Calculated properties

Q: What does HSE06 give for HfO2:Sn (25 cat%) in the monoclinic P21/c phase (fully relaxed, single Hf24Sn8O64 SQS) (remark: not checked against measurements)?
A: The shortest edge of the pseudocubic cell is 5.089 Å, the middle edge of the pseudocubic cell is 5.134 Å and the longest edge of the pseudocubic cell is 5.392 Å.